According to r²SCAN+rVV10, a wurtzite-phase Al<sub>0.75</sub>Y<sub>0.25</sub>N (0001) layer between two grounded N-terminated NbN (111) contacts (thickness: 8 cation planes, alloy ordering: zigzag chains of the minority cation, electrodes: B1 NbN strained to the film, model: abrupt, single-domain, interface: the one P points away from) (remark: not checked against measurements; the electrode is strained by up to 7.4%; an electrode reconstructed; the film reconstructed here) has an areal density of contacts between aluminum in the film and niobium in the electrode of 16.1 per nm², a closest Al(film)···Nb(electrode) contact of 2.81 Å, a ⟨d⟩ of Al(film)–Nb(electrode) contacts of 3.12 Å, an areal density of contacts between yttrium in the film and niobium in the electrode of 21.5 per nm², a closest Y(film)···Nb(electrode) contact of 3.58 Å and a ⟨d⟩ of Y(film)–Nb(electrode) contacts of 3.94 Å.